Simulation summary

| Crystal | Space group | Case | Theory | Remark | Result |
|---|---|---|---|---|---|
| Sc2GaAs | Cmcm | - | r²SCAN+rVV10 | - | B_0 86 GPa |
| WSi | P4/nmm | (001)-oriented surface, sites: 1 | RPA, on RPBE's structures | - | E_ads(H) from the RPA -0.47 eV; OH adsorption energy (RPA) -1.18 eV; RPA relative adsorption energy E_ad(H) − E_ad(OH) 0.72 eV |
| CsHoZnSe₃ | Cmcm | - | derived from HSE06, and from the study of self-trapping (r²SCAN, with the carrier's self-interaction removed), with any spin-orbit correction | 4f levels left out | theoretical band gap (including any spin-orbit correction) minus the self-trapped hole level depth 2.17 eV |
| MnIr₂ | Cmcm | - | r2SCAN meta-GGA | - | calculated density 17.57 g/cm3; energy relative to competing phases 12 meV/atom; cohesive energy per atom 6.14 eV per atom; D(E_F) 0.56 per eV per atom |
| MgAgSb | F-43m | (110) surface | r2SCAN meta-GGA | - | vacuum work function 4.16 eV |
| Mn₂FeZnN | P4/mmm | (111)-oriented surface | r2SCAN meta-GGA | - | vacuum work function 4.73 eV |
| Cd₂AuInSe₂S₂ | Cm | - | r²SCAN+rVV10 | - | V/N 26.4 Å³ per atom |
| Ca₃Co₁₆SnO₃₂ | R3m | - | r²SCAN+U | - | ΔE_f -1.38 eV per atom |